DFT results

When R-3m GeSb2Te4(0001) on Fm-3m MnS(100) is calculated with r²SCAN+rVV10, the ideal work of separation is 0.405 J m⁻², the d_min (film–substrate) is 3.27 Å and the dipole potential step across the interface is -0.212 eV. We ran r²SCAN+rVV10 on the CaO(110)/Cu(001) interface (remark: this method failed a lab check: a work of adhesion's change between two substrates) and found that its ideal work of separation is 1.66 J m⁻², its work of adhesion W_ad (at most 2γ_metal) is 1.66 J m⁻² and its equilibrium contact angle is 100 °.